Computed values

one adsorbed bismuth atom at a step with a triangular microfacet (B type) on the (111) surface of platinum; RPBE (remark: the same calculation in r2SCAN+rVV10 missed its lab check on barriers); hopping barrier on the upper terrace: 0.237 eV
Ag adatom at a close-packed Al(100) step; r²SCAN+rVV10 (remark: this method missed its lab check on barriers); hopping barrier on the upper terrace: 0.619 eV; hopping barrier along the step's foot: 0.408 eV; barrier for descending the step by a hop, from its upper edge: 0.726 eV; Ehrlich-Schwoebel barrier by a hop (descent saddle less terrace saddle): 0.108 eV; barrier for descending the step by exchange, from its upper edge: 0.714 eV; Ehrlich-Schwoebel barrier by exchange (descent saddle less terrace saddle): 0.095 eV
single Fe adatom at an A step (with a square microfacet) of Ir(111); PBEsol (remark: the same calculation in r2SCAN+rVV10 missed its lab check on barriers); hopping barrier on the upper terrace: 0.285 eV; hopping barrier along the step's foot: 0.881 eV; barrier for descending the step by a hop, from its upper edge: 0.475 eV; Ehrlich-Schwoebel barrier by a hop (descent saddle less terrace saddle): 0.166 eV; barrier for descending the step by exchange, from its upper edge: 0.928 eV; Ehrlich-Schwoebel barrier by exchange (descent saddle less terrace saddle): 0.619 eV